{"compound": "SiH(CH3)3* → Si(CH3)3* + H* on Ru(0001) precovered with 5.9 Cl/nm²", "system": "1.02 nm² cell", "method": "RPBE//rev-vdW-DF2", "remark": "any barrier to entering the layer is left out", "apparent activation energy relative to the gas-phase reactant [eV]": 1.09}
{"compound": "hafnium oxide", "space_group": "Pca21", "system": "H_i–La_Hf center, charge -1, spin 1/2, about C1 symmetry, nucleus: Hf with 7 O at 2.02 to 2.26 Å, 4.28 Å from the atom with the most spin", "method": "r2SCAN on HSE06 geometries", "remark": "this charge is never the stable one; the electron may be partly the host's own; the isotropic part lacks core polarization", "¹⁷⁷Hf Fermi contact hyperfine interaction [MHz]": 19.5, "axial part (A∥ − A_iso)/2 of the ¹⁷⁷Hf hyperfine tensor [MHz]": 1.12}
{"compound": "step MoCl5* + Al* → MoCl4* + AlCl* on Mo(110) with a preadsorbed Al coverage of 14.3 nm⁻²", "system": "1.12 nm² cell", "method": "optB88-vdW//rev-vdW-DF2", "remark": "the same calculation in rev-vdW-DF2 missed its lab check on clean surfaces' barriers; it may split as it lands; a lower path, on which other bonds change too, may exist", "ΔE‡ from the separately adsorbed reactants [eV]": 0.72}
{"compound": "tantalum nitride", "space_group": "P-6m2", "system": "unsupported (0001) film with a thickness of 1.3 nm, made, 9 atomic layers, both faces Ta-terminated, with 6.7 F atoms/nm² adsorbed in an ordered layer on the top face, 300 K, current along [11-20]", "method": "PBEsol on rescaled r2SCAN geometries", "remark": "not checked against measurements; a slightly lower magnetic state may exist", "width-normalised ballistic conductance for a chemical potential shift of -0.2 eV [G₀/nm]": 6.59, "width-normalised ballistic conductance for a chemical potential shift of -0.1 eV [G₀/nm]": 6.00, "width-normalised ballistic conductance for a chemical potential shift of +0.1 eV [G₀/nm]": 4.71, "width-normalised ballistic conductance for a chemical potential shift of +0.2 eV [G₀/nm]": 3.99}
{"compound": "the product complex of the gas-phase silylation NbH3Cp2 + SiH4 → NbH3(SiH3)Cp + CpH", "system": "singlet", "method": "r2SCAN-D4//ωB97X-D3(BJ)", "remark": "not checked against measurements", "H(298 K) − ΣH(free reactants, 298 K) [kJ mol⁻¹]": 54.8}
{"compound": "gas-phase dissociation MoCl(NCMe)2⁺ (rearranged) → MoCl(NCMe) + MeCN⁺", "system": "NCMe: acetonitrile", "method": "ωB97M-V//ωB97X-D3(BJ)", "remark": "not checked against measurements; unsure, as CCSD(T) disagrees; a ground state's spin is unsure", "D(0 K) [eV]": 7.19}
{"compound": "amorphous indium gallium zinc oxide with an atomic ratio of In:Ga:Zn = 1:3:2", "system": "O atom (of a hydroxyl; neighbours Zn at 2.03 Å (which has 4 O), In at 2.22 Å (5 O), Ga at 2.27 Å (5 O); H at 0.975 Å; 0.98 Å from the defect) at interstitial H (charge +1; as a hydroxyl; nearest metals Zn at 2.2 Å, Zn at 2.4 Å, In at 2.6 Å, Zn at 2.6 Å and Ga at 2.9 Å)", "method": "r2SCAN meta-GGA", "remark": "such values missed their lab check; a learned potential made the glass", "electric quadrupole coupling constant C_Q of the O-17 nucleus [MHz]": -5.84, "quadrupolar asymmetry": 0.33}
{"compound": "Co65Ti35 in the amorphous state", "system": "melt-quenched, begun with parallel moments", "method": "DFT (PBEsol)", "remark": "a learned potential made the glass", "approximate fractional Co character of the projected DOS at ε_F [%]": 81, "approximate fractional Ti character of the projected DOS at ε_F [%]": 19}
{"compound": "amorphous In-Ga-Zn oxide (In:Ga:Zn = 3:2:1)", "system": "O atom (neighbours Ga at 1.85 Å (which has 4 O), In at 2.12 Å (5 O), In at 2.25 Å (6 O)), defect-free, quenched sample 8, 1 eV broadening, energy scale calibrated to ZnO's measured peak", "method": "r2SCAN with half a core hole", "remark": "such values missed their lab check; a learned potential made the glass", "onset energy of the oxygen K-edge NEXAFS spectrum at the 0.25 Mb level [eV]": 531.59, "intensity-weighted mean energy of the O K-edge absorption (528–548 eV) [eV]": 538.28, "energy of the 1st of 4 peaks in the oxygen K-edge X-ray absorption spectrum [eV]": 533.8, "photon energy of O K-edge absorption peak 2 of 4 [eV]": 536.7, "position of the 3rd of 4 oxygen K-edge X-ray absorption peaks [eV]": 538.4, "energy of the 4th of 4 peaks in the oxygen K-edge X-ray absorption spectrum [eV]": 544.4}
{"compound": "SiH2Cl adsorbed on the Ni/Si-terminated (111) surface of NiSi precovered with 1.3 iPr-amd per nm²", "system": "1.54 nm² cell, iPr-amd: N,N'-diisopropylacetamidinate", "method": "r2SCAN+rVV10//rev-vdW-DF2", "remark": "the same calculation in rev-vdW-DF2 missed its lab check on clean surfaces", "reaction energy to form it from the gases SiH4, HCl and H2 [eV]": -1.83}
{"compound": "a Si dangling bond (backed by two C and one O) near the interface of SiO2 on 3C-SiC(001)", "system": "0.8 Å into the 3C-SiC from interface 1, total charge 0, reaction: Si• + H2 → Si-H + H", "method": "r2SCAN+rVV10", "remark": "one path at one site in one model; the same calculation in HSE06 missed its lab check", "E_TS − E(DB⁰) − E(H2, gas) [eV]": 1.40, "reaction energy from isolated reactants to isolated products [eV]": 1.19}
{"compound": "amorphous indium gallium zinc oxide with an atomic ratio of In:Ga:Zn = 1:4:1", "system": "Ga atom (neighbours O at 1.82, 1.82, 1.88 and 1.91 Å; nearest metal Ga at 2.83 Å; 2.61 Å from the defect) at interstitial H (charge +1; as a hydroxyl; nearest metals Zn at 2.4 Å, Ga at 2.6 Å, In at 2.7 Å, Ga at 2.9 Å and Ga at 3.3 Å)", "method": "r2SCAN meta-GGA", "remark": "such values missed their lab check; a learned potential made the glass", "⁷¹Ga C_Q [MHz]": -21.5, "quadrupolar asymmetry": 0.56}
{"compound": "Mo-site S at the commensurate MoSi2(110)/TaN(0001) heterointerface, with tetragonal MoSi2 and N-terminated TaN of WC type", "system": "one solute atom per 0.71 nm², matched at 4:9 surface cells, rotated by 0.1°, TaN strained by 2.8% and 2.5%", "method": "RPBE", "remark": "the same calculation in r2SCAN missed its lab check; an idealized interface, with no sites tried inside the TaN; the fracture surfaces are metastable", "change in ideal work of separation per segregant atom, Rice-Wang thermodynamic model, segregant on the MoSi2 fracture surface (negative if embrittling) [eV]": -2.91}
{"compound": "Co monomer on Ta(110) with a quarter of the first-layer atoms replaced by Ir", "method": "DFT (PBEsol)", "remark": "the same calculation in r2SCAN+rVV10 missed its lab check on metal adatoms; the added element's arrangement is assumed", "adsorption energy referenced to the isolated gas-phase atom (negative if bound) [eV]": -5.218}
{"compound": "OsAl", "space_group": "Pm-3m", "system": "Si diffusion by exchange with a vacancy, on Al's site, paired with a vacancy of Al", "method": "optB86b-vdW on r2SCAN geometries", "remark": "the same calculation in r2SCAN missed its lab check; an upper bound", "activation energy for diffusion with a frozen-in vacancy concentration [eV]": 3.44}
{"compound": "zinc-blende GaP", "space_group": "F-43m", "system": "vacancy of Ga, net spin 1 μB at charge -2 and 0 μB at charge -3", "method": "DD-r2SCAN", "remark": "such barriers missed their lab check, and real ones can be far lower", "Marcus-theory energy barrier to electron capture, initial charge -2 [eV]": 0.81, "Marcus barrier for hole capture in charge state -3 [eV]": 0.86}